First-principles data

Task: estimate the r²SCAN+rVV10 result for Hf_Al at the 180° (11-20) domain wall in wurtzite AlN (armchair inversion domain boundary, charge state +1, one defect per 107 Å² of wall area).
Answer: distance from Hf to its nearest bonded neighbor at the lowest-energy domain-wall site 2.00 Å, QB(Hf), lowest-energy site at the wall 2.35 e, shortest Hf bond length in the preferred domain 2.02 Å and QTAIM (Bader) net charge of Hf in its favored domain 2.34 e